Computed values

According to transition-state theory on rev-vdW-DF2//r2SCAN+rVV10, TiCl4 adsorbed on TiN (100), bare (1.16 nm² surface unit cell, gas-phase pressure of 10 Pa) (remark: not checked against measurements) has a log10 θ_eq of the intact molecule at 250 °C, neglecting reactions of 0.0.